Calculated properties

| Crystal | Space group | Method | Remark | Excess enthalpy over a mechanical mixture of I4/mmm Pb₃S₂Se and I4/mmm Sn₃S₂Se [meV per atom] |
|---|---|---|---|---|
| PbSn₅S₄Se₂ | Amm2 | PBEsol | doubtful: the cell and its end members may not have kept one structure | 0.416 |